HSE06 predicts that the Si₂N dangling-bond center near the Si(001)–Si3N4 interface after H addition (0.1 Å into the amorphous Si3N4 from interface 2) (remark: one site in one model; a lower structure may be missing; not checked against measurements) has a binding energy of H referenced to interstitial H (4.3 Å into the amorphous Si3N4), Fermi energy at the VBM of Si, positive = bound of 1.98 eV, a H binding energy (positive if bound) relative to interstitial H 4.3 Å into amorphous Si3N4, Fermi level at mid-gap of Si of 2.04 eV and a binding energy of H referenced to interstitial H (4.3 Å into the amorphous Si3N4), Fermi energy at the CBM of Si, positive = bound of 1.87 eV.